Calculated properties

According to PBEsol+SOC, the iron nickel antimonide FeNiSb in P-62m, no. 189 (remark: not the ground state) has an average DOS within approximately ±0.2 eV of the Fermi level of 0.913 states/eV per atom, a largest atomic spin magnetic moment of 2.144 μ_B and a max. abs. orbital moment on a single atom of 0.089 μ_B.
At the HSE06 level, intermetallic Ti5Mg3 in Cmmm, no. 65 shows a volume of 18 Å³ per atom.
At the N12 level, the nickel indium tin antimonide Ni4InSn2Sb in Pmm2, no. 25 shows a volume of 16 Å³ per atom.
According to vdW-DF2, Hf2BiN in R3m has a volume of 19 Å³ per atom.
According to r2SCAN+D3(BJ), C8H7BrO2 in P-1 (at 2 GPa) (remark: doubtful) has a directionally averaged hole effective mass (harmonic mean) of 2.346 m_e.
According to SevenNet-0 (machine-learned potential), the praseodymium copper nitride Pr2CuN3 in Immm, no. 71 has a volume of 15 Å³ per atom.
According to r²SCAN, Co7RhNi2 in P3m1 has a magnetization M of 1.5 μB per atom.
At the PET-OMat-S (machine-learned potential) level, intermetallic ZrFe2In5 in I4/mmm, no. 139 shows a lowest optical phonon frequency at Γ (imaginary shown as negative) of -25.21 1/cm.